Calculated properties

- GeBiSbTe₄ [R3m]: optB88-vdW (remark: doubtful: it includes the strain energy of another functional's geometry) heat of formation -0.14 eV/atom
- PbCaHfSnO6 [F-43m]: DFT-PBEsol heat of formation -2.43 eV/atom
- BaTi₂HfO₆ [P4/mmm]: DFT (r2SCAN) heat of formation -3.01 eV/atom
- CuNbO3 [R-3]: DFT-PBEsol heat of formation -1.93 eV/atom
- As₂YB₃N₆ [P3m1]: DFT (LDA) (remark: doubtful: it includes the strain energy of another functional's geometry) heat of formation -0.20 eV/atom
- Ca3Sr [P63/mmc]: PET-MAD-S 1.6 (machine-learned potential) heat of formation 0.01 eV/atom
- B₂NP [C2/m]: PBE+D3(BJ) heat of formation -0.25 eV/atom
- Au₄AsF [P4̄3m]: DFT-PBEsol (remark: doubtful) heat of formation 0.19 eV/atom
- 6H-SiC [P63mc], started as P63mc: DFT-PBE heat of formation -0.27 eV/atom; vs lab value: formation enthalpy = -65.2 kJ/mol (6H, 298 K)
- PbZnSeTe [P3m1]: SevenNet-l3i5 (machine-learned potential) heat of formation -0.41 eV/atom
- MnGe3Te4 [Cmmm]: MACE-MPA-0 (machine-learned potential) heat of formation -0.11 eV/atom
- LaYAl₂O₆ [P3̄m1]: DFT (r2SCAN) (remark: doubtful: it includes the strain energy of another functional's geometry) heat of formation -3.47 eV/atom